| compound | symmetry | system | functional | remark | result | measured |
|---|---|---|---|---|---|---|
| YSc4N5 | I4/m | - | PET-MAD-S 1.6 (machine-learned potential) | - | E_f -2.1 eV/atom | - |
| InAg | P3m1, No. 156 | (112̄0) surface, 4.9-Å-thick slab | optB88-vdW | - | N(E) within ~0.2 eV of E_F 0.473 states/eV per atom | - |
| Cu₅Ni₂ | C2/m, No. 12 | (100) surface, 8.2-Å-thick slab | LDA | doubtful: it includes the strain energy of another functional's geometry | surface energy 2.2 J m-2 | - |
| SnZnCa₂ | Amm2, No. 38 | - | PET-OMAD-S (machine-learned potential) | - | volume 27 Å^3/atom | - |
| Mo₂Nb₂SSe₇ | P3m1, No. 156 | Te_Se (site 5 of 7), 1-in-21 replacement | LDA | doubtful: it includes the strain energy of another functional's geometry | substitution energy E_sub 0.7 eV | - |
| CuAu | P6̄m2, No. 187 | Hᵢ×, simulation box of 36 atoms | PBE | - | maximum atomic displacement in the host lattice 0.132 Å | - |
| Al₂GaAsSb₂ | P3m1, No. 156 | Se_Sb (next to 1 Al and 3 Ga), 1-in-8 replacement | PBE | doubtful | net spin magnetization integrated over the cell 0.204 Bohr magnetons; largest atomic spin magnetic moment 0.015 Bohr magnetons | - |
| Pd₂SrAs₂ | I4/mmm, No. 139 | (100) surface, 8.9-Å-thick slab | PET-MAD-S 1.6 (machine-learned potential) | - | surface energy 0.8 J m-2 | - |
| GaInSeTe | Cm, No. 8 | 2D sheet, 1L nanosheet | rev-vdW-DF2 | doubtful | VBM depth below vacuum 5.5 eV | - |
| W2Mo | Cmme | - | EAM (force field) | - | volume 16 Å^3/atom | - |
| CsYHgS3 | Cmcm | - | MACE-MPA-0 (machine-learned potential) | - | Debye temperature derived from elastic moduli 195.4 K | - |
| ZnMgCl₄ | P4̄m2, No. 115 | Se_Cl (next to 2 Zn), 6.25% Se substitution | PBE0@PBE | doubtful | calculated largest eigenvalue gap in the neighborhood of the Fermi level 2.766 eV | - |
| AlInTi₄C₂ | P6̄m2, No. 187 | Zn_Al, 1-in-4 replacement | PBE | - | N(E) within ~0.4 eV of E_F 0.407 states/eV per atom | - |
| Al₄Cu₁₅ | P4/mmm, No. 123 | Li_Cu (site 5 of 6), 3.33% Li substitution | r2SCAN | - | N(E) within ~0.4 eV of E_F 0.292 states/eV per atom | - |
| ZnGeN₂ | P3m1, No. 156 | (112̄0) surface, 4.8-Å-thick slab | PBE | - | surface energy 1.2 J m-2 | - |
| GeSi₃ | Pmc2₁, No. 26 | (010) surface, 13.4 Å thick hydrogen-passivated film | HSE06@PBE | - | electron affinity 3.4 eV | - |
| TiO₂ (anatase) | - | (110) surface, 4.0-Å-thick slab | PBE | - | electron affinity 4.2 eV | TiO2 (anatase, I41/amd): electron affinity = 4.1 eV (conduction band minimum relative to vacuum) |
| TlBiTe2 | R-3m | (11-20) surface, 9.0 Å film | PBE | - | electron affinity 3.8 eV | - |
| Na2S | Pnma | - | PBEsol | - | a 7.060 Å; lattice constant b 4.270 Å; c-axis lattice parameter 8.324 Å; crystallographic density D_x 2.065 g/cm³; mean distance to the closest neighbouring atom 2.768 Å; closest atom–atom distance 2.721 Å | Na2S (Fm-3m): density = 1.856 g/cm³ (293 K) |
| Pd₃Ir | Pm3̄m, No. 221 | - | PBEsol | - | bulk elastic modulus 250 GPa | - |
| Lu₂Se₃ | Immm, No. 71 | (010) surface, 11.0-Å-thick slab | PBEsol | - | VBM depth below vacuum 5.6 eV | - |
| BaSeS | Cc, No. 9 | (010) surface, 9.9-Å-thick slab | HSE06@PBE | - | calculated lowest direct bandgap 2.250 eV | - |
| beta-Sn | I4₁/amd, No. 141 | (100) surface, 8.9-Å-thick slab | PBE | - | workfunction 4.1 eV | work function = 4.4 eV ((100) face) |
| GaInAu | F4̄3m, No. 216 | - | PBEsol | - | a 6.336 Å | - |